Compound  Space group  Theory  Remark  Formation energy [eV per atom]  observed
La1 O6 Sn2 Ta1  #225  HSE06  doubtful: it includes the strain energy of another functional's geometry  -2.07  -
Hf1 Pt1 Ti2  #40  r2SCAN  -  -0.63  -
Sr2Mo2CP2  C2/m  PBEsol  -  -0.60  -
Ge3 Se12 Si1 Sn2  #1  MACE-MPA-0 (machine-learned potential)  -  -0.28  -
Rh4NiPtAl6  P4/mmm  LDA  doubtful: it includes the strain energy of another functional's geometry  -1.01  -
Cr2S2ClI  Pmm2  TM  doubtful: it includes the strain energy of another functional's geometry  -0.90  -
aluminum telluride  #109  PBEsol  -  -0.36  Al2Te3 (phase not stated): formation enthalpy = -78 kcal/mol, or -0.676 eV/atom (298 K, combustion microbomb calorimetry)
Mn1 Ni2 Sc2  #71  LDA  not the ground state; doubtful: it includes the strain energy of another functional's geometry  -0.23  -